{"compound": "cubic CeO2", "system": "interstitial Ti", "method": "HSE06", "remark": "a lower state may be missing; a further charge may be stable; this method missed its lab check", "upper limit of the stable charge-state range [e]": 4, "lower limit of the stable charge states [e]": 0.00}
{"compound": "amorphous In-Ga-Zn oxide (In:Ga:Zn = 2:1:3)", "system": "In atom (with a share of the trapped electrons; neighbours O at 2.10, 2.17 and 2.28 Å; nearest metal Ga at 2.66 Å; 1.72 Å from the defect) at an O vacancy with one H 3.6 Å away (charge -1; as H on metal; the missing O was bonded to 1 In, 2 Ga and 1 Zn; the metals nearest to the vacant site are Ga at 1.3 Å, In at 1.7 Å, Zn at 2.7 Å, Ga at 3.1 Å and Zn at 3.3 Å)", "method": "r²SCAN", "remark": "such values missed their lab check, which had only other elements; a learned potential made the glass; metals trap two of the electrons, and in HSE06 such forms are almost never as stable as charge +1; the sign means little, as η is near 1", "indium-115 quadrupolar coupling C_Q [MHz]": -312, "η (EFG)": 0.95}
{"compound": "c-BN", "system": "B-site C complexed with B-site C, charge 0, C2v symmetry, atom: the other of the defect's two C, with 3 N and 1 C as neighbours", "method": "RPBE at r²SCAN's lattice", "ω_E (stiffest axis, all other atoms clamped) [cm^-1]": 1035}
{"compound": "amorphous Ga2O3 (a-Ga2O3)", "system": "Ga atom (bonded to 4 O; 3.43 Å from the defect) (the lower in shift of 2 such) at an O vacancy with one H 2.4 Å away (charge -1; as H on metal; the missing O was bonded to 4 Ga; the metals nearest to the vacant site are Ga at 1.2 Å, Ga at 1.5 Å, Ga at 3.2 Å, Ga at 3.4 Å and Ga at 3.4 Å)", "method": "r²SCAN", "remark": "not checked against measurements; a learned potential made the glass; metals trap two of the electrons; without the cell's charged background, about 0.2 eV higher per unit of positive charge; with the core hole its sign may differ", "Ga 1s binding energy shift in the initial-state approximation, relative to the Ga mean in the pristine film [eV]": 0.06, "initial-state Ga 1s core-level binding energy shift relative to the same atom in the defect-free structure [eV]": -0.12}
{"compound": "single W adatom at a type-A step edge (square microfacet) of Rh(111)", "method": "PBEsol", "remark": "the same calculation in r2SCAN+rVV10 missed its lab check on barriers; the adatom is metastable, as it's lower once it enters or rearranges the surface", "hop barrier on the terrace at the top of the step [eV]": 0.451, "hopping activation energy along the base of the step [eV]": 0.915, "hopping barrier for interlayer transport down the step, measured from the upper-edge site [eV]": 1.451, "Schwoebel barrier for hopping over the step edge (descent saddle less terrace saddle) [eV]": 1.130, "step-descent barrier by exchange, from the upper step edge [eV]": 0.231, "E_ES (exchange), descent saddle relative to terrace saddle [eV]": -0.091}
{"compound": "free-standing (100) slab of nonpolar orthorhombic (Pbcn) Hf0.5Zr0.5O2 with 6 cation layers", "system": "4.9 × 5.7 × 5.2 Å cell setting, Hf/Zr ordered in alternate layers, substitutional NH on 1 O site(s) per 30 Å² of each surface", "method": "r²SCAN on r²SCAN+rVV10 geometries", "remark": "not checked against measurements", "energy of the parent bulk crystal relative to the bulk monoclinic (P21/c) phase [meV per cation]": 107.4}
{"compound": "aqueous conversion of [Ba(NH3)(H2O)8]²⁺ (capped square antiprismatic, singlet) to [Ba(NH3)(H2O)7]²⁺ (dodecahedral, singlet)", "system": "liquid water as the balancing species", "method": "ωB97M-V/SMD//B3LYP-D4 with no outer waters", "remark": "not checked against measurements", "standard Gibbs energy difference (products − reactants) at 25 °C [kJ/mol]": -5.4}
{"compound": "interstitial H in amorphous In-Mg oxide (In:Mg = 5:1)", "system": "145-atom sample no. 6, Fermi level at the conduction band minimum, against ½H2", "method": "HISS", "remark": "a learned potential made the glass; not checked against measurements; includes a lasting rearrangement of the glass", "formation energy at the energetically preferred site for a hydroxyl beside a pair of trapped electrons, net charge -1 [eV]": 0.17}
{"compound": "4-atom Pd cluster on α-cristobalite SiO2(101) with 4.9 F per 100 Å²", "system": "lowest total energy among the structures sampled, no cluster-surface reaction", "method": "HSE06+D3(BJ)//r²SCAN+rVV10", "remark": "the same calculation in r2SCAN+rVV10 missed its lab check", "average energy per atom needed to remove all atoms of the cluster from the surface to vacuum as free atoms [eV]": 1.56, "E_2 + E_2 − E_N (adsorbed clusters, N the total number of atoms) [eV]": 3.08}
{"compound": "ferroelectric Pca2_1 Hf0.5Zr0.5O2(001) film sandwiched between O-terminated RuO2(100) electrodes under short-circuit conditions", "system": "8 cation planes thick, ordered alloy, rutile RuO2 strained to fit the film, abrupt single-domain model, polarization counted from cubic fluorite, with 1 O removed for each outermost cation at its top interface, polarized away from the top interface", "method": "LDA on r²SCAN+rVV10 geometries", "remark": "not checked against measurements; an electrode reconstructed; sensitive to spin; sensitive to spin in the reference capacitor; the reference film became distorted at an interface", "Φ_n(top interface) − Φ_n(stoichiometric top interface) [eV]": -1.31}
{"compound": "corundum (Al2O3)", "system": "O-site F complexed with O-site F, charge -1, spin 1/2, about C1 symmetry, nucleus: Al with 5 O at 1.89 to 2.07 Å, 2.61 Å from the atom with the most spin", "method": "HSE06", "remark": "this charge is never the stable one", "e²qQ/h of ²⁷Al [MHz]": -8.40, "quadrupole asymmetry parameter": 0.49, "spin density integrated over the atom's Voronoi cell [electrons]": 0.186, "s-orbital spin population in the atom's PAW sphere [electrons]": 0.062, "p contribution to the site's PAW-sphere spin magnetisation [electrons]": 0.045, "d contribution to the site's PAW-sphere spin magnetisation [electrons]": 0.009}
{"compound": "AlN", "system": "native N interstitial, total magnetization (μB): 2 for q = +1, 1 for q = 0", "method": "HSE06", "(0/+1) donor level above the valence band [eV]": 2.22, "(0/+1) donor level below the conduction band [eV]": 3.38}
{"compound": "ZnO (wurtzite), Co content 16.7% of cation sites", "system": "unstressed, one Zn40Co8O48 SQS, uniform polarity inversion across the flat-layer hexagonal state", "method": "LDA", "remark": "not checked against measurements; a structure has almost no gap, so the k-mesh may be too coarse; an electronic state is unsure", "ferroelectric switching barrier [meV per formula unit]": 119.8, "energy of the switched state relative to the initial state, with the dopant sites unchanged [meV per formula unit]": -3.0}
{"compound": "rutile-structured SnO2(110) after surface fluorination to 9.3 F/nm²", "system": "reaction Sn(SCH3)3* + F* → Sn vacancy + SnF(SCH3)3(g) at a top Sn atom (originally bonded to 5 O and 1 F), surface area of 1.29 nm² per cell", "method": "HSE06-D3(BJ)//r²SCAN+rVV10", "remark": "not checked against measurements; a state may be metastable; sensitive to the slab's thickness", "energy required for desorption of the etch product [eV]": 3.83}
{"compound": "reaction Si3H8* → SiH3SiH2SiH2* + H* on Si-terminated IrSi(011) (axes b < a < c) precovered with 4.4 PF3 per nm²", "system": "in-plane cell area 1.57 nm²", "method": "optB88-vdW//rev-vdW-DF2", "remark": "the same calculation in rev-vdW-DF2 missed its lab check on clean surfaces' barriers", "E_a from the adsorbed reactant [eV]": 1.10, "activation barrier for the back reaction starting from separately adsorbed products [eV]": 1.52, "energy of the activated complex relative to the reactant in the gas phase [eV]": 0.53}
{"compound": "solid-state VF5", "system": "chain structure, space group Pnma, 8 formula units per primitive cell", "method": "r²SCAN+rVV10//rev-vdW-DF2", "remark": "the same calculation in rev-vdW-DF2 missed its lab check on differences between like compounds; melting and decomposition are ignored", "vapour pressure at -175 °C expressed as log₁₀(p/Pa)": -18.9, "vapour pressure at -125 °C expressed as log₁₀(p/Pa)": -7.5, "vapour pressure at -75 °C expressed as log₁₀(p/Pa)": -1.9, "vapour pressure at 25 °C expressed as log₁₀(p/Pa)": 3.5, "equilibrium sublimation temperature at p = 1 Torr [K]": 264}
{"compound": "a-Al2O3/a-InGaZn4O7 stack", "system": "O atom (bonded to 1 H at 0.97 Å and 2 Al at 1.83 to 1.91 Å; bonded to the added H; 2.6 Å into the amorphous Al2O3 from the interface) at an O vacancy with added 2 H (charge +2; 1.2 Å into the amorphous Al2O3 from the interface) in a stack", "method": "HSE06 ΔSCF", "remark": "atoms' shifts narrowly missed their lab check; one small model of the interface; includes a wider rearrangement of the stack", "O 1s BE shift (reference: mean peak position inside the amorphous Al2O3, defect absent) [eV]": 2.02}
{"compound": "[Ti(H2PO4)(H3PO4)(OH)(H2O)3]²⁺(aq)", "system": "octahedral, singlet, ligand bound by 2 phosphoryl O, protonated at phosphoryl O ×5; ligand, in any protonation state: phosphate", "method": "ωB97M-V/SMD//B3LYP-D4 with no outer waters", "lowest Wiberg bond order from Ti to the ligand's phosphoryl O": 0.63, "WBI_max(Ti–O_P), ligand phosphoryl O": 0.77, "Ti–hydroxido Wiberg BO": 1.30, "lowest Ti–OH2 Wiberg bond index": 0.31, "maximum Ti–OH₂ Wiberg bond index": 0.42}
{"compound": "bilayer of SnSSe (Se-Sn-S from the bottom) on SnSSe (S-Sn-Se from the bottom) midway between AbC AcB and AbC BaC stacking", "system": "stacking listed bottom to top, anions in uppercase", "method": "r²SCAN+rVV10", "remark": "not checked against measurements", "total energy minus that of the AbC AcB-stacked structure [meV per unit cell]": 16.86, "d_int (distance between the layers' facing atomic planes) [angstrom]": 3.305}
{"compound": "iPrOH adsorbed on bare GaN(10-10)", "system": "coverage 1.01 per nm², reacted: split into C3H7O (on Ga) and H (on N), 1 O-H bond opened", "method": "HSE06-D3//r²SCAN+rVV10", "remark": "not checked against measurements; other products may be lower", "energy of reactive adsorption from the gas phase, negative for exothermic adsorption [eV]": -2.60}
{"compound": "reaction MoH2(cyclo[CCHCHCHCH])(Cp)* → MoH2(Cp)* + cyclo[CCHCHCHCH]* on Mo/N-terminated β-Mo2N(001)", "method": "RPBE//rev-vdW-DF2", "remark": "this method puts whole depositions too far uphill; an adsorbate's ring lies on the surface, and has nearly left its metal", "reaction energy at infinite separation of the adsorbed species [eV]": -0.47}
{"compound": "amorphous Ga-Zn oxide (Ga:Zn = 2:1)", "system": "Ga atom (bonded to 4 O at 1.83 to 1.88 Å), defect-free, quenched sample 4", "method": "LAK on r²SCAN geometries", "remark": "such values missed their lab check; a learned potential made the glass", "⁷¹Ga quadrupole coupling constant (C_Q) [MHz]": 6.1}
{"compound": "aqueous conversion of [Ce(C4H4O6)(OH)(H2O)5] (distorted pentagonal bipyramidal, doublet, ligand bound by 1 carboxyl O, protonated at alcohol O ×2) to [Ce(C4H4O6)(OH)(H2O)4] (dodecahedral, doublet, ligand bound by 1 alcohol OH and 2 carboxyl O, protonated at alcohol O and coordinated alcohol O)", "system": "balanced by liquid water; ligand, in any protonation state: L-tartrate", "method": "PBE0-D3(BJ)/SMD//B3LYP-D4 with no outer waters", "remark": "not checked against measurements", "standard Gibbs energy difference (products − reactants) at 25 °C [kJ/mol]": 10.0}
{"compound": "am-InGaZnO4 with a surface OH concentration of 6.9 per nm²", "system": "surface O atom (bonded to H, and to Zr of the adsorbate; accepting an H bond from O, donating an H bond to O; 1.5 Å below the adsorbate-free surface's top heavy atom) beside the adsorbed product of the step O-H* + O-Zr(NMe2)3* → (O)2Zr(NMe2)2* + HNMe2 (earlier: Zr(NMe2)4 binds at O-H and loses NMe2 as HNMe2), θ = 0.86 nm⁻²", "method": "r²SCAN ΔSCF on r²SCAN+rVV10 geometries", "remark": "its lab check passed, but had no case like this; one small patch, and a learned potential made the glass; the surface is metastable, as it has a lower form; the product may have lower forms", "E_B(O 1s) (adsorbate-free surface E_vac = 0, calibrated to one experimental line) [eV]": 535.15, "O 1s core-level shift with respect to the substrate line [eV]": 0.60, "O 1s initial-state shift vs. the substrate line [eV]": -0.29, "final-state contribution to the O 1s core-level shift relative to the substrate peak [eV]": 0.89}